## cubic Cu (copper) (Fm-3m), tensile loading in the [210] direction, uniaxial stress state
DFT (r2SCAN) results
interatomic distance for the most elongated Cu–Cu neighbor pair under 0% tensile strain: 2.527 Å
interatomic distance for the most elongated Cu–Cu neighbor pair under 1% tensile strain: 2.545 Å
interatomic distance for the most elongated Cu–Cu neighbor pair under 2.5% tensile strain: 2.575 Å
interatomic distance for the most elongated Cu–Cu neighbor pair under 5% tensile strain: 2.634 Å
interatomic distance for the most elongated Cu–Cu neighbor pair under 6.2% tensile strain: 2.667 Å
interatomic distance for the most elongated Cu–Cu neighbor pair under 7.5% tensile strain: 2.703 Å